Simulation summary

compound & symmetry & case & theory & remark & result \\
\hline
(110) TaPtCuZn surface & F4̄3m & 8.7 Å thick film & r2SCAN+D3(BJ)-ATM+SOC & - & density of states within about 0.2 eV of the Fermi energy 0.603 states/eV per atom \\
WRh & P4/mmm & (110) surface, 9.7 Å film & LDA & - & density of states within about 0.2 eV of the Fermi energy 0.868 states/eV per atom \\
Ba₂MgAu₆Al & R3̄m & - & LDA & - & density of states within about 0.2 eV of the Fermi energy 0.418 states/eV per atom \\
(112̄0) RhPd₂In₆ surface & P3̄m1 & 4.5 Å thick film & MGGAC & doubtful & density of states within about 0.2 eV of the Fermi energy 0.605 states/eV per atom \\
Pd2Cu & I4/mmm & (110) surface, 9.6 Å film & HSE & - & density of states within about 0.2 eV of the Fermi energy 0.488 states/eV per atom \\
Zr₂NiSi₂ & C2/m & - & GGA-PBEsol & - & density of states within about 0.2 eV of the Fermi energy 0.593 states/eV per atom; Voigt–Reuss–Hill shear modulus 88.60 GPa; E_Hill 225.8 GPa; Voigt-Reuss-Hill Poisson ratio ν_VRH 0.274; aggregate compressional wave velocity VP 6.732 km s⁻¹; transverse wave speed cT in a polycrystalline solid 3.754 km s⁻¹ \\
(110) ScTiO surface & P4/nmm & 8.9 Å thick film & LDA & - & density of states within about 0.2 eV of the Fermi energy 0.893 states/eV per atom \\
(100) HfIr₈ surface & I4/mmm & 8.2 Å thick film & r2SCAN+SOC & - & density of states within about 0.2 eV of the Fermi energy 1.193 states/eV per atom \\
(110) BaSrPdAg surface & F4̄3m & 13.5 Å thick film & LDA & - & density of states within about 0.2 eV of the Fermi energy 0.611 states/eV per atom \\
aluminum diboride & P6/mmm & - & LDA (VWN) & - & density of states within about 0.2 eV of the Fermi energy 0.125 states/eV per atom \\
(101) V₅Cr₄Zn surface & P4/mmm & 8.6 Å thick film & HSE & - & density of states within about 0.2 eV of the Fermi energy 0.570 states/eV per atom \\
(112̄0) Co₂PdNi surface & P6̄m2 & 5.1 Å thick film & vdW-DF2 & - & density of states within about 0.2 eV of the Fermi energy 1.341 states/eV per atom; spin polarisation near the Fermi level -79.93 %; maximum atom-resolved spin moment 1.934 Bohr magnetons \\
(112̄0) Ta₂CN surface & P6̄m2 & 7.4 Å thick film & MS1 & - & density of states within about 0.2 eV of the Fermi energy 0.558 states/eV per atom \\
ZrNb₂C₃ & Immm & - & GGA-PBEsol & - & density of states within about 0.2 eV of the Fermi energy 0.318 states/eV per atom \\
MgSc3Ni2 & P4/mmm & (110) surface, 4.4 Å film & HSE & - & density of states within about 0.2 eV of the Fermi energy 0.620 states/eV per atom \\
MgYPt₂ & - & slab model of the (110) surface, ≈7 Å thick, Mg → Al substitution at the outermost Mg sites & r²SCAN & - & density of states within about 0.2 eV of the Fermi energy 0.310 states/eV per atom \\